a regular Si-Si bond with added F near the interface of SiO2 on Si(001) (z = 0.2 Å into amorphous SiO₂, with z = 0 at interface 2) was studied in r2SCAN (remark: one site in one model; shallow levels aren't counted; the passivant doesn't stay bonded at the defect), where its equilibrium charge state at EF = E_VBM of Si equals 1 e and its stable charge state at the Si CBM equals -1 e.